Formula & Space group & System & Functional & Remark & Result \\
\hline
single nickel adatom at the B-type step edge, with its triangular microfacet, on ruthenium (0001) & - & - & transition-state theory on RPBE with PBEsol's prefactor & the same calculation in r2SCAN+rVV10 missed its lab check on barriers & adatom jump rate per path on the terrace at 25 °C 1.2e+08 s⁻¹; adatom jump rate per path on the terrace at 100 °C 9.5e+08 s⁻¹; adatom jump rate per path on the terrace at 250 °C 9.9e+09 s⁻¹; adatom jump rate per path on the terrace at 400 °C 3.6e+10 s⁻¹ \\
aqueous-phase scission of the Si-C linkage by OH⁻ in the Si(OH)$_3$-CH$_3$ cluster representing an organosilicate low-κ dielectric & - & 1 further explicit water, etchant at 1 mol/L, associative path & r2SCAN-D4/SMD//B3LYP-D4 & this method missed its lab check; the change with temperature is unreliable; B3LYP-D4 and ωB97M-V disagree, so the saddle may be misplaced; with so few waters the barrier may be far off & log10 of the per-bond transition state theory rate in s⁻¹ at 80 °C in 1 M etchant -3.8 \\
wurtzite GaN & P63mc & interstitial Mo, charge +1, spin 1/2, about C3v symmetry & r2SCAN on HSE06 geometries & - & N↑ − N↓ summed over all Ga atoms 0.04 electrons; N↑ − N↓ summed over all Mo atoms 0.77 electrons; N↑ − N↓ summed over all N atoms 0.19 electrons \\
Rh (fcc) sigma-9 (114)[1$\bar{1}$0] symmetric tilt boundary containing Ru & - & substituting for Rh 3.4 Å from the boundary plane, one solute atom per 1.23 nm² & r2SCAN meta-GGA & this method missed its lab check & segregation energy relative to a substitutional site in bulk Rh (negative = favorable segregation) -0.04 eV \\
rutile TiO$_2$ & P4$_2$/mnm, tetragonal & point defect Mo$_{Ti}$, net spin 0 μB at charge +2 and 1 μB at charge +1 & DD-r2SCAN & depends on the cell's size; such values missed their lab check & energy released on relaxing charge state +2 from the equilibrium geometry of charge state +1 to its own 1.05 eV; dimensionless Huang–Rhys coupling constant S for the defect relaxing in charge state +2 from its charge +1 geometry 26; effective mode energy in charge state +2, one-dimensional +2/+1 configuration coordinate 35 meV; energy released on relaxing charge state +1 from the equilibrium geometry of charge state +2 to its own 1.04 eV; dimensionless Huang–Rhys coupling constant S for the defect relaxing in charge state +1 from its charge +2 geometry 30; effective mode energy in charge state +1, one-dimensional +2/+1 configuration coordinate 29 meV \\
2H-WSe$_2$ (P63/mmc) containing 2.0×10²¹ cm⁻³ substitutional Cl_Se defects (6.25% of Se sites) & - & bulk layered crystal, periodic array of neutral dopants, at the undoped r2SCAN+rVV10 lattice, no spin-orbit coupling & HSE06 on r2SCAN+rVV10 geometries & not checked against measurements & height of the Fermi level above the conduction band bottom for rigid-band doping of the pure crystal to the same free-electron density 0.310 eV; DOS at the Fermi level in the rigid-band approximation (undoped host, same electron density) 1.4e+22 per eV per cm³ \\
H-covered Ge(001)-2×1 & - & reaction SnH4(g) + H* → SnH3* + H2(g) (exchange with a surface group; the two bonds swap partners) at a surface Sn atom next to Ge, 2.56 nm² cell & rev-vdW-DF2//r2SCAN+rVV10 & not checked against measurements & transition-state energy relative to the adsorbed state 1.00 eV; transition state energy with respect to the isolated reactants 0.79 eV; reverse barrier from the adsorbed products 1.68 eV; overall barrier height, largest energy difference between any state and a later, higher one, counting desorption 1.00 eV \\
gaseous LaCl3(thf)⁻ & - & doublet, anion of: trichloro(tetrahydrofuran)lanthanum & ωB97X-D3(BJ) & - & largest chlorine–lanthanum–oxygen bond angle 173 deg \\
wurtzite AlN & - & Zn$_{Al}$–Ti$_{Al}$, charge -1, spin 1/2, about Cs symmetry, nucleus: Al with 4 N at 1.87 to 1.91 Å, 3.19 Å from the atom with the most spin, mean of 2 alike & PBEsol on HSE06 geometries & the isotropic part lacks core polarization & isotropic ²⁷Al HFCC 11.6 MHz; axial part b of the aluminum-27 hyperfine interaction (A∥ = A$_{iso}$ + 2b) 1.15 MHz \\
cubic Dy$_2$O$_3$ & - & point defect Cr$_{Dy}$, on the 8a site with 6 O neighbours at a mean 2.28 Å & DD-RSH-CAM & - & distance between Cr and its nearest neighbor O in the 0 charge state 2.07 angstrom; off-centre displacement of the Cr atom at charge 0 0.00 angstrom; distance between Cr and its nearest neighbor O in the -1 charge state 2.16 angstrom; off-centre displacement of the Cr atom at charge -1 0.01 angstrom \\
aqueous cleavage of the Ti-N bond of Ti(OOH)(OH)2-NHTi(OH)3 (a cluster model of titanium nitride in peroxide) by HF2⁻ & - & 3 further explicit waters, etchant at 1 mol/L, a path on which the metal first binds the new group & LC-ωPBE-D3(BJ)/SMD//B3LYP-D4 & this method missed its lab check; includes the metal's uptake of water; the metal may hold too few waters; forms with a further bridge, which can be much lower, were left out & free energy of the pre-reaction complex with respect to the isolated reactants at 25 °C -3.6 kJ/mol; Gibbs free energy of the first transition state (Ti-F bond formation) relative to the separated reactants at 25 °C 5.9 kJ/mol; ΔG of the intermediate vs. separated reactants (bond intact, new ligand other than H2O on the metal, 25 °C) -41.7 kJ/mol; relative Gibbs energy of the post-reaction complex (25 °C, separated reactants as zero) -108.3 kJ/mol \\
Sn & I4$_1$/amd, tetragonal & white-tin-type structure, in tension along [100], other stresses relaxed & r2SCAN meta-GGA & - & stiffness of the softest long-wavelength acoustic mode at a tensile strain of 4.4% 10.1 GPa \\
the reaction HfHCpN* → HfH(Cp)* + N* on Hf/N-terminated HfN(100) & - & - & rev-vdW-DF2 & this method missed its lab check & barrier height from the adsorbed reactant to the transition state 2.83 eV \\
reaction Pt(CH3)3(Cp)* → Pt(CH3)3* + (Cp)* on Si-terminated PtSi(011) (axes b < a < c) precovered with 15.8 Si per nm² & - & 1.58 nm² cell & RPBE//rev-vdW-DF2 & the search may have missed a lower arrangement of the layer; DFT didn't follow the whole path; the reactant is unbound in this method, so this means little & barrier height from the adsorbed reactant to the transition state 0.75 eV \\
amorphous mixed oxide of indium, gallium and zinc in the atomic proportions 1:1:4 & - & O atom (bonded to 1 In, 1 Ga and 2 Zn; 3.79 Å from the defect) at an O vacancy holding two H (charge +2; as one H on metal and a hydroxyl; the missing O was bonded to 2 In and 2 Zn; nearest metals In at 1.9 Å, Zn at 2.1 Å, Zn at 2.2 Å, Ga at 3.1 Å and In at 3.2 Å) & LAK on r2SCAN geometries & such values missed their lab check; a learned potential made the glass & ¹⁷O quadrupole coupling constant (C_Q) 2.98 MHz \\
monoclinic ZrO2 & P21/c & La on Zr's site next to Nb on Zr's site, charge -1, spin 1/2, about C1 symmetry, nucleus: O with 3 Zr at 2.08 to 2.35 Å, 1 Nb at 2.25 Å and 1 O at 2.39 Å, 2.25 Å from the atom with the most spin & HSE06 hybrid DFT & - & ¹⁷O A$_{iso}$ 0.06 MHz; ¹⁷O dipolar hyperfine coupling T (A∥ = a$_{iso}$ + 2T) -3.03 MHz; integrated spin magnetization in the atom's Voronoi volume 0.027 electrons; p-projected spin magnetization within the atom's PAW sphere 0.005 electrons \\
amorphous La$_2$Si$_2$O$_7$ network & - & one H2 molecule, at one cell's lowest site, centred 2.7 Å from the nearest atom of the undisturbed glass, closest contact H to O 2.48 Å & r2SCAN on r2SCAN+rVV10 geometries & not checked against measurements; a learned potential made the glass & E(host + dissolved gas) − E(host) − E(free gas) 0.01 eV \\
the aqueous oxidation of the Si-H bond of SiH2(GeH3)-H (a cluster model of SiGe) by H2SO5 & - & 3 further explicit waters, etchant at 1 mol/L, its parts already together, one-step oxidation & ωB97M-V/SMD//B3LYP-D4 & this method missed its lab check; the change with temperature is unreliable; B3LYP-D4 and ωB97M-V disagree, so the saddle may be misplaced; probably too high, as this functional overestimates saddles with a long O-O bond & effective activation Gibbs energy at 80 °C (maximum rise above the lowest preceding minimum, reactants included) 154.1 kJ/mol; log₁₀(k$_{TST}$/s⁻¹) per bond (80 °C, [preassociated etchant] = 1 M) -9.9; effective activation Gibbs energy at 130 °C (maximum rise above the lowest preceding minimum, reactants included) 161.7 kJ/mol; log₁₀(k$_{TST}$/s⁻¹) per bond (130 °C, [preassociated etchant] = 1 M) -8.0 \\
α-cristobalite SiO$_2$(101) at a hydroxyl coverage of 4.9 nm⁻² (one OH per silanol Si) & - & reaction O-SiH2(NEt2)* + NH3 → O-SiH(NH2)(NEt2)* + H2 (co-reactant's ligand exchange; following O-H* + SiH2(NEt2)2 → O-SiH2(NEt2)* + HNEt2; the grafted Si is bonded to one O of the surface), 1.63 nm² cell & r2SCAN+rVV10 & - & saddle-point imaginary-mode frequency (lower bound) 636 cm-1 \\
HfC & Fm$\bar{3}$m, cubic & in tension along [110], other stresses relaxed & r2SCAN meta-GGA & past the first instability in r2SCAN & volume change at 32.5% tensile strain 21.2 %; volume change at 35% tensile strain 22.5 % \\
the reaction RuCl2(CO)3* → RuCl2(CO)2* + CO* on Ru/Si-terminated CsCl-type RuSi(110) precovered with 16.5 Ru per nm² & - & 0.97 nm² cell & harmonic transition-state theory on rev-vdW-DF2 & this method missed its lab check on clean surfaces' barriers; the surface itself rearranges; the program warned about an electronic state; may be too fast, as any rise to the separated fragments isn't counted & log10 of the reactive sticking probability at 300 °C 0.0 \\
reaction Si3H8* → SiH3SiH2* + SiH3* on Si-terminated IrSi(011) (axes b < a < c) precovered with 5.1 F per nm² & - & 1.57 nm² cell & rev-vdW-DF2 & this method missed its lab check on clean surfaces' barriers; an adsorbed state may be short-lived; it may split as it lands; the surface itself rearranges; only an estimate, as no saddle converged; further bonds break past the saddle & barrier height from the adsorbed reactant to the transition state 0.26 eV \\
reaction MoH2Cp2(g) + 16 N2H4(g) → Mo(s) + 10 HCN(g) + 22 NH3(g) & - & - & RPBE//rev-vdW-DF2 & this method missed its lab check, putting depositions too far uphill & reaction energy (electronic) -13.32 eV; reaction free energy at 200 °C with each gas at 1 bar -26.01 eV; reaction free energy at 300 °C with each gas at 1 bar -28.35 eV; reaction free energy at 400 °C with each gas at 1 bar -30.70 eV \\
gas-phase formation of SiCl$_2$I$_2$ and H$_2$ from SiHCl$_2$I and HI by protonolysis & - & - & PBE0-D3(BJ)//ωB97X-D3(BJ) & the same calculation in ωB97M-V missed its lab check on activation energies & singlet TS enthalpy relative to isolated reactants (T = 298 K) 156.8 kJ/mol \\